Computed values

PNSe in P32
functional: DFT (PBEsol)
volume per atom: 18.4 Å³ per atom

AgFr₂AsCl₆ in Fm3̄m, #225, +2.4% biaxial strain in the (001) plane
functional: MS-B86bl
volume per atom: 31.4 Å³ per atom

PbZn5S4Te2 in Cm
functional: r2SCAN+rVV10
volume per atom: 24.0 Å³ per atom

Ca3PBr3 in Pm-3m
functional: r2SCAN+D3(BJ)-ATM
volume per atom: 28.4 Å³ per atom